| Compound | Case | Theory | Remark | Wave number (harmonic) [cm^-1] |
|---|---|---|---|---|
| α-cristobalite SiO2(101) with 4.9 single silanols per nm² | band of the symmetric Hf-O stretch of O bonded to C and Hf (one mode per cell) at the reacting site after the step O-Hf(OMe)3* → O-HfH(OMe)2* + H2C=O (earlier: Hf(OMe)4 monomer binds at O-H and loses OMe as MeOH), 1.6 nm² cell | r²SCAN+rVV10 | such values missed their lab check in r2SCAN+rVV10; the product may have lower forms; less sure, as it couples to atoms that were held | 494 |